At the r²SCAN+rVV10 level, the tetragonal Mo2N(001)/tetragonal HgCdTe2(001) [zincblende (100)] interface shows a minimum atom–atom distance between film and substrate of 2.81 Å and an interface dipole potential of -0.476 eV.
At the r²SCAN+rVV10 level, Fm-3m Cu(100) on P63mc GaN(10-10), fit 2 shows a minimum atom–atom distance between film and substrate of 1.96 Å and an interface dipole potential of -0.115 eV.
According to r²SCAN+rVV10, the orthorhombic V2B3(010)/stannite-type Cu2CdSnTe4(001) interface has a minimum atom–atom distance between film and substrate of 2.13 Å and an interface dipole potential of -0.456 eV.
According to r²SCAN+rVV10, Fm-3m TiC(100) on F-43m CdSe(100) has a minimum atom–atom distance between film and substrate of 2.33 Å and an interface dipole potential of -0.401 eV.